Calculated properties

## CuReN2 [P-6m2]
DFT-r2SCAN results
magnetic moment: 0.00 μ_B/atom

## trigonal SrPbTe₂ [P-3m1]
r2SCAN+rVV10 results
magnetic moment: 0.00 μ_B/atom

## monoclinic Zr₂Mo₂C₃ [C2/m]
DFT-r2SCAN results
magnetic moment: 0.00 μ_B/atom

## Ni3MnO4 [I4/mmm]
r2SCANh results
magnetic moment: 0.00 μ_B/atom

## orthorhombic LaTa₃O₉ [Pnma]
DFT-r2SCAN results
magnetic moment: 0.00 μ_B/atom

## tetragonal MgPdCd₂ [P4/mmm]
DFT-PBEsol results
magnetic moment: 0.00 μ_B/atom

## trigonal Zr₃Pt₁₀Au₂ [P3m1]
DFT-PBEsol results
magnetic moment: 0.00 μ_B/atom

## orthorhombic ThTiN₂ [Pmmn]
DFT-r2SCAN results
magnetic moment: 0.00 μ_B/atom

## trigonal Pt₂Ga₃ [P-3m1]
r2SCAN+rVV10 results
magnetic moment: 0.00 μ_B/atom

## orthorhombic CsLi₃Ba₃Pt₃ [Cmcm]
r2SCAN+rVV10 results
magnetic moment: 0.00 μ_B/atom

## orthorhombic Zr₃Au₄Sn₄ [Immm]
DFT-r2SCAN results
remark: the magnetic order is undecided
magnetic moment: 0.04 μ_B/atom

## rhombohedral HfMo₆S₁₄Br₆Cl₆ [R-3m]
r2SCAN+D4 results
magnetic moment: 0.00 μ_B/atom

## hexagonal Tl₂Sc₆Sb₃Te₆ [P6₃/mcm]
DFT-r2SCAN results
magnetic moment: 0.00 μ_B/atom

## monoclinic Zn₃Ge₅Re₄O₆N₁₀ [Cm]
DFT-r2SCAN results
magnetic moment: 0.00 μ_B/atom

## trigonal KAl₃Si₂F₁₈ [P-3m1]
DFT-r2SCAN results
magnetic moment: 0.00 μ_B/atom

## monoclinic Sr₃Sn₂Se₅ [C2]
r2SCAN+rVV10 results
magnetic moment: 0.00 μ_B/atom

## monoclinic CaScHf₃N₅ [C2/m]
DFT-r2SCAN results
magnetic moment: 0.00 μ_B/atom

## cubic Ba₈CaAl₁₂GeO₂₄ [Pm-3m]
DFT-r2SCAN results
magnetic moment: 0.00 μ_B/atom

## NaPt2Al [P4/mmm]
r2SCAN+rVV10 results
magnetic moment: 0.00 μ_B/atom

## Sr4Au7 [R-3m]
r2SCAN+rVV10 results
magnetic moment: 0.00 μ_B/atom

## RbCuPtS3 [P-31m]
DFT-r2SCAN results
magnetic moment: 0.00 μ_B/atom

## ThAg2In [Fm-3m]
DFT-r2SCAN results
magnetic moment: 0.00 μ_B/atom

## rhombohedral K₃RaSrBi₃S₈ [R-3m]
r2SCAN+rVV10 results
magnetic moment: 0.00 μ_B/atom

## trigonal ZrTiTaW₂C₅ [P3m1]
DFT-r2SCAN results
magnetic moment: 0.00 μ_B/atom